AgBa$_4$I$_3$ (P2/c, monoclinic) / r2SCAN+rVV10 / magnetic moment: 0.00 μB/atom
Ir$_6$Nd$_2$La (Imma, orthorhombic) / DFT-r2SCAN (remark: 4f moments left out) / magnetic moment: 0.00 μB/atom
In$_2$PdO$_4$ (Immm, orthorhombic) / r2SCAN+rVV10 / magnetic moment: 0.00 μB/atom
Ga$_4$AsP$_3$ (P$\bar{4}$3m, cubic), (100)-oriented surface / the study of adsorption in HSE06 (starting from r2SCAN's structures) / adsorption energy of H by HSE06: 0.03 eV